Calculated properties

With HSE06, we obtain for ScKS₂(112̄0) surface (R3̄m, No. 166) (3.8 Å slab) a theoretical band gap of 3.89 eV.
Calculations on ordered Pt₂Ge₀.₂Si₀.₈(100) surface (C2/m, No. 12) (10.2 Å slab) with HSE06 yield a theoretical band gap of 0.00 eV.